## calcium aluminum germanide CaAl2Ge2 [#164], (10-11) surface plane, 13.0 Å thin film
PET-OMat-S (machine-learned potential) results
surface energy σ: 0.9 J/m²

## C40 chromium disilicide, (0001) surface plane, 4.2 Å thin film
AM05 results
remark: doubtful: it includes the strain energy of another functional's geometry
surface energy σ: 2.4 J/m²

## TaV4Cr [F-43m], Mo substituting for Ta, 1 in 4
r2SCAN results
average DOS within approximately ±0.4 eV of the Fermi level: 0.601 states/eV per atom

## nickel monoaluminide [#166], (11-20) surface plane, 6.8 Å thin film
LDA results
average DOS within approximately ±0.2 eV of the Fermi level: 0.693 states/eV per atom

## HfSnSe2Te2 [#6]
PBE+D3(BJ) results
average DOS within approximately ±0.2 eV of the Fermi level: 0.259 states/eV per atom

## BiSb3Te6 [#8], freestanding sheet, number of layers: 1
PBE+D3(BJ) results
E_vac − E_VBM: 4.3 eV

## Nb4CNS2 [P-3m1]
MACE-MPA-0 (machine-learned potential) results
remark: without LO-TO splitting
highest phonon wavenumber at q = 0 (without LO–TO splitting): 444 1/cm

## molybdenum diphosphide [#12], (100) surface plane, 11.2 Å thin film
PBE results
surface energy σ: 1.5 J/m²

## CuGaAl4O8 [F-43m], neutral Li interstitial, 28-atom cell
PBE results
average DOS within approximately ±0.4 eV of the Fermi level: 0.067 states/eV per atom

## hafnium tungsten oxide HfWO4 [#2]
PET-OMAD-S (machine-learned potential) results
lowest ω_opt(Γ) (< 0 if imaginary): 126.5 1/cm

## In2GaAsSb2 [Imm2], (010) surface, 6.7 Å film
rVV10 results
calculated energy band gap: 0.0 eV

## Hf3CN2 [#182]
optB88-vdW results
average DOS within approximately ±0.4 eV of the Fermi level: 0.274 states/eV per atom

## cadmium zinc telluride CdZn2Te3 [#156], neutral V_Cd defect, simulation box of 24 atoms
r2SCAN+D4 results
remark: doubtful: the moment doesn't fit the electron count, so bands are partly filled on this k-mesh
calculated maximum gap around the Fermi energy: 1.452 eV
calculated E_gap (HOMO-LUMO): 0.000 eV

## lanthanum yttrium gallium oxide LaYGa2O6 [#121]
MACE-MPA-0 (machine-learned potential) results
formation enthalpy: -2.8 eV per atom

## LuAlO3 [R32]
MACE-MPA-0 (machine-learned potential) results
volume per atom: 11 Å³ per atom

## ordered Al0.5Ga0.5N [#123]
PBE results
volume per atom: 9 Å³ per atom